tetragonal Cs2SnCl2At2 (#139), (100) facet, 13.9 Å thick film; TM (remark: doubtful: it includes the strain energy of another functional's geometry); surface formation energy 0.18 J m-2
orthorhombic Ca4AgCuN2 (calcium silver copper nitride) (#38), (010) facet, 8.8 Å thick film; PBEsol; surface formation energy 1.06 J m-2
AuAl8 (I4/mmm), (110) surface, 12.0 Å film; EAM (force field); surface formation energy 0.88 J m-2
monoclinic intermetallic Y3Ag8 (#12), (001) facet, 10.9 Å thick film; HISS (remark: doubtful: it includes the strain energy of another functional's geometry); surface formation energy 1.18 J m-2
trigonal CdZn2Se3 (cadmium zinc selenide) (#156), (11-20) facet, 8.2 Å thick film; PET-OMAD-S (machine-learned potential); surface formation energy 0.33 J m-2
orthorhombic Ag2SbTe2Se (#36), (110) facet, 12.4 Å thick film; MACE-MPA-0 (machine-learned potential); surface formation energy 0.14 J m-2
orthorhombic intermetallic Mn5FeCo6 (#65), (010) facet, 17.9 Å thick film; PET-OMat-S (machine-learned potential); surface formation energy 2.40 J m-2
monoclinic Sr2Ag2Ge (strontium silver germanide) (#15), (100) facet, 9.8 Å thick film; HSE06 (remark: doubtful: it includes the strain energy of another functional's geometry); surface formation energy 0.67 J m-2
tetragonal intermetallic Nb4W5 (#139), (100) facet, 9.6 Å thick film; HISS (remark: doubtful: it includes the strain energy of another functional's geometry); surface formation energy 4.06 J m-2
rhombohedral intermetallic SrIr2CuGa4 (#166), (11-20) facet, 8.5 Å thick film; r2SCAN; surface formation energy 1.05 J m-2
trigonal Ga2Al2NP3 (#156), (11-20) facet, 9.2 Å thick film; HSE12 (remark: doubtful: it includes the strain energy of another functional's geometry); surface formation energy 0.38 J m-2
rhombohedral TaNb2C2 (tantalum niobium carbide) (#166), (11-20) facet, 7.8 Å thick film; HSE06 (remark: doubtful: it includes the strain energy of another functional's geometry); surface formation energy 3.48 J m-2